Computed values

Al5W in P6322, randomly placed Al vacancies, 6.2 per 100 lattice sites, or 8% of the Al sites, atoms at rest, averaged over directions / LDA + Kubo-Greenwood on PBEsol geometries (remark: not checked against measurements; many defects may have changed form on relaxing) / residual (zero-temperature) resistivity: 139 micro-ohm cm / ratio of residual resistivity ρ_0 to defect content: 22 μΩ cm per % of sites
Al in Fm-3m, randomly placed Si atoms on Al sites, 5.8 per 100 lattice sites, atoms at rest, averaged over directions / PBEsol + Kubo-Greenwood (remark: not checked against measurements) / residual (zero-temperature) resistivity: 2.8 micro-ohm cm / ratio of residual resistivity ρ_0 to defect content: 0.49 μΩ cm per % of sites
cubic ruthenium monosilicide in No. 221, randomly located ruthenium vacancy defects (V_Ru), 12% of Ru sites, equivalent to 6.1 per 100 total lattice sites, no thermal vibrations, isotropic average / PBEsol + Kubo-Greenwood (remark: not checked against measurements) / residual (zero-temperature) resistivity: 40.0 micro-ohm cm / ratio of residual resistivity ρ_0 to defect content: 6.5 μΩ cm per % of sites
hexagonal tantalum nitride in No. 187, randomly located nitrogen vacancy defects (V_N), 24% of N sites, equivalent to 11.8 per 100 total lattice sites, no thermal vibrations, isotropic average / LDA + Kubo-Greenwood on PBEsol geometries (remark: not checked against measurements; unreliable and perhaps mostly an artifact, as the method gives even the perfect crystal a sizable resistivity; the host has few or slow carriers, so it may be off severalfold) / residual (zero-temperature) resistivity: 463 micro-ohm cm / ratio of residual resistivity ρ_0 to defect content: 39 μΩ cm per % of sites
IrSi in Pnma, antisite disorder, long-range order parameter 0.90, where 1 is ordered and 0 random, atoms at rest, averaged over directions / LDA + Kubo-Greenwood on PBEsol geometries (remark: not checked against measurements; part may come from the host's own distortion; a cell changed shape, which a film might not allow) / residual (zero-temperature) resistivity: 231 micro-ohm cm
cubic nickel disilicide in No. 225, randomly distributed C_Si substitutional defects, 4% of Si sites, equivalent to 2.9 per 100 total lattice sites, no thermal vibrations, isotropic average / r2SCAN + Kubo-Greenwood on PBEsol geometries (remark: not checked against measurements; the extrapolation to zero broadening is over 20% unsure) / residual (zero-temperature) resistivity: 22.2 micro-ohm cm / ratio of residual resistivity ρ_0 to defect content: 7.7 μΩ cm per % of sites
tetragonal titanium trialuminide in No. 139, randomly located titanium vacancy defects (V_Ti), D0₂₂ structure, 3.1 defects per 100 lattice sites, i.e. 12% of the Ti sublattice, static lattice, directionally averaged / r2SCAN + Kubo-Greenwood on PBEsol geometries (remark: not checked against measurements) / residual (zero-temperature) resistivity: 106 micro-ohm cm / ratio of residual resistivity ρ_0 to defect content: 34 μΩ cm per % of sites
trigonal Ni2Al3 intermetallic in No. 164, randomly located nickel vacancy defects (V_Ni), 30% of Ni sites, equivalent to 12.0 per 100 total lattice sites, no thermal vibrations, isotropic average / LDA + Kubo-Greenwood on PBEsol geometries (remark: not checked against measurements) / residual (zero-temperature) resistivity: 48.4 micro-ohm cm / ratio of residual resistivity ρ_0 to defect content: 4.0 μΩ cm per % of sites
tetragonal titanium aluminide in No. 123, oxygen atoms inserted at random interstitial positions, 11.8 defects per 100 lattice sites, static lattice, directionally averaged / LDA + Kubo-Greenwood on PBEsol geometries (remark: not checked against measurements) / residual (zero-temperature) resistivity: 106 micro-ohm cm / ratio of residual resistivity ρ_0 to defect content: 9.0 μΩ cm per % of sites
hexagonal titanium in No. 194, boron atoms inserted at random interstitial positions, 3.1 defects per 100 lattice sites, static lattice, directionally averaged / PBEsol + Kubo-Greenwood (remark: not checked against measurements) / residual (zero-temperature) resistivity: 81.9 micro-ohm cm / ratio of residual resistivity ρ_0 to defect content: 26 μΩ cm per % of sites
tetragonal Os2Al3 intermetallic in No. 139, randomly located osmium vacancy defects (V_Os), 15% of Os sites, equivalent to 6.0 per 100 total lattice sites, no thermal vibrations, isotropic average / LDA + Kubo-Greenwood on PBEsol geometries (remark: not checked against measurements; spin-orbit coupling, which is left out, would probably raise it) / residual (zero-temperature) resistivity: 155 micro-ohm cm / ratio of residual resistivity ρ_0 to defect content: 26 μΩ cm per % of sites
orthorhombic scandium monosilicide in No. 63, randomly located silicon vacancy defects (V_Si), 12% of Si sites, equivalent to 6.2 per 100 total lattice sites, no thermal vibrations, isotropic average / PBEsol + Kubo-Greenwood (remark: not checked against measurements; run without spin, though such a defect may be magnetic) / residual (zero-temperature) resistivity: 125 micro-ohm cm / ratio of residual resistivity ρ_0 to defect content: 20 μΩ cm per % of sites